The Se self-interstitial (Se_{i}) in ordered Mg0.4Cd0.6Se (space group I-4m2, no. 119) (Δμ at the growth limit of lowest defect ΔHf) was studied in r2SCAN+rVV10 with HSE06 band edges, where its defect formation energy E^f for a mid-gap Fermi level equals 1.58 eV. a Zn3(BO3)2(100) slab (space group P-1, no. 2) (terminated by half a layer of Zn2O4, with Zn beneath) was studied in DFT-r2SCAN, where its specific surface energy equals 0.89 J m-2. Within DFT-r2SCAN, the (110) surface of cubic perovskite CsHgF3 (space group Pm-3m) (ending in half a plane of F over CsHgF, from the bulk band edges) is found to have an E_vac − E_CBM of 5.62 eV. Substitutional Mo (Mo_{Si}) in diamond cubic Si was studied in r2SCAN with HSE06 band edges (remark: further charges may be stable), where its charge-state transition level (0/-1) referenced to the VBM equals 1.12 eV and its charge-state transition level (0/-1) under the CBM equals 0.02 eV. Measurements on Si (Fd-3m) find a defect level above the valence band of 0.3 eV (for Mo, acceptor). Within DFT-r2SCAN, Mn7C3 (space group Pnma, no. 62) is found to have a net magnetization of 0.00 μ_B/atom. Within r2SCAN with HSE06 band edges, an In-site vacancy (V_{In}) in Ag2ZnIn2S5 (space group Cm, no. 8) (on the 2a site, fractional coordinates 0.81, 0, 0.8) (remark: further charges may be stable) is found to have an unpaired electron number in the q = +1 state of 0.00, an unpaired electron number in the q = -1 state of 0.00, an unpaired electron number in the q = -2 state of 1 and an unpaired electron number in the q = -3 state of 0.00. Within DFT-HSE06, an AgVP2S6(110) slab (space group P2/c, no. 13) (terminated by half a layer of S, with S, Ag, P, half a layer of S and S beneath, from the bulk band edges) is found to have an E_vac − E_CBM of 4.91 eV. a EuGe2-type CaSi2(0001) slab (terminated by half a layer of Ca, with Si beneath) was studied in DFT-r2SCAN, where its outward relaxation of surface Ca atoms relative to the slab center equals -0.25 Å. a CuMg7O8(100) slab (space group P4/mmm, no. 123) (Mg4O4-terminated, with CuMg3O4 beneath and, on the other side, CuMg3O4-terminated, with Mg4O4 beneath) was studied in DFT-r2SCAN, where its mean E_surf equals 1.02 J m-2 and its average tensile surface stress (τ11 + τ22)/2 equals 4.0 N/m. Within r2SCAN+rVV10, a chemically disordered alloy of SnS0.375Se0.625 (space group Pnma, no. 62) is found to have a mean atomic volume of 26.3 A^3/atom. Within r2SCAN with HSE06 band edges, a P-site vacancy (V_{P}) in AgAlP2S6 (space group Fdd2, no. 43) is found to have an unpaired electron number in the q = +1 state of 0.00, an unpaired electron number in the q = 0 state of 1 and an unpaired electron number in the q = -1 state of 0.00. Within DFT-HSE06, a vacancy–H defect pair (V_{As}–H_{i}) in cubic BAs (space group F-43m, no. 216) (remark: v_As–H_i(-1) can rearrange into a lower defect; v_As–H_i can rearrange into a lower defect; shallow levels aren't counted) is found to have a lowest stable charge state q_min of -1 e. Within DFT-r2SCAN, the (001) surface of Ba2LaRuO6 (space group C2/m) (ending in half a plane of La over O) is found to have an energy of occupied surface states above the valence band maximum of 0.16 eV and an isotropic surface stress f (tensile positive) of 1.1 N/m. Within DFT-HSE06, the (110) surface of SrLa3MgAlO8 (space group Amm2) (ending in SrLa3MgAlO8 over SrLa3MgAlO8, from the bulk band edges) is found to have an ionization energy of 5.08 eV. The (10-10) surface of BiB2O4F (space group P32) (ending in F (out of BiF2) over O and Bi, from the bulk band edges) was studied in DFT-HSE06, where its E_vac − E_CBM equals 2.66 eV. an YCoC(101) slab (space group P4_2/mmc, no. 131) (terminated by half a layer of Co, with Y beneath) was studied in DFT-r2SCAN, where its μ_loc (topmost Co atoms) equals 1.64 Bohr magnetons.